formula & space group & system & functional & F–Ru nearest-neighbour bond length for charge 0 [Å] & fluorine displacement from the lattice site in the 0 charge state [Å] \\
\hline
FeSi-type RuSi & P2$_{1}$3 & substitutional F impurity at the Si site (F$_{Si}$) & DFT-r2SCAN & 2.14 & 0.30 \\